First-principles data

Formula & Symmetry & Functional & Result \\
\hline
NiZr2Te4 & Cm & r²SCAN+rVV10 & elastic constant (C46) 5.8 GPa \\
ThCuSi & P-6m2 & r²SCAN & net moment 0.19 μB per atom \\
Cs2IrH4F10 & P2_1/c & r²SCAN & net moment 0.06 μB per atom \\
PaPuBr6 & C2/m & r²SCAN+rVV10 & site moments (Pa) 1.29 μB; site moments (Pu) 5.24 μB \\